DFT results

MoPd6Zn [P4/mmm, tetragonal], point defect Zn_{Mo}[0], 32-atom cell; DFT (PBEsol); electronic density of states near the Fermi level (within about 0.4 eV) 0.688 states/eV per atom
LaCo2(11-20) surface [P6/mmm, hexagonal], 3.9 Å film; DFT (PBEsol); total magnetic moment per atom 0.7 Bohr magnetons per atom
NbGe2 [P3212, trigonal], point defect Zn_{Ge}, 1 in 18; DFT (PBEsol); energy of substitution 0.4 eV
ZnGePAs(010) surface [Cc, monoclinic], 7.8 Å film; r2SCAN meta-GGA; electron affinity χ 4.6 eV
SrAgP(11-20) surface [P63/mmc, hexagonal], 8.7 Å film; DFT (PBEsol); E_vac − E_VBM 3.6 eV
FePd9Ag2 [P4/mmm, tetragonal]; PBEsol+DMFT; largest long-lived d-shell local moment in the paramagnetic state 3.117 μB; maximum instantaneous local moment of a d shell 3.217 μB
ZrS2Br2, ultrathin sheet; TASK; E_vac − E_VBM 6.5 eV
Nb5WSn2 [P-4m2, tetragonal]; WC; electronic density of states near the Fermi level (within about 0.4 eV) 1.003 states/eV per atom
NbAsSe5, ultrathin sheet; r2SCAN meta-GGA; electronic density of states near the Fermi level (within about 0.4 eV) 0.331 states/eV per atom
MgHf2Ir3(110) surface [P4/mmm, tetragonal], 4.4 Å film; MGGAC; calculated band-gap energy 0.0 eV
NpB12 [Fm-3m], C substituting for B, 2.08% C; DFT (PBEsol); length of lattice vector a 7.393 Å; average distance from the impurity site to the 5 nearest atoms 1.700 Å; per-atom volume change ΔV/V_0 -0.826 %
ZrTiZnGa [I-4m2, tetragonal]; r2SCAN meta-GGA; electronic density of states near the Fermi level (within about 0.4 eV) 0.718 states/eV per atom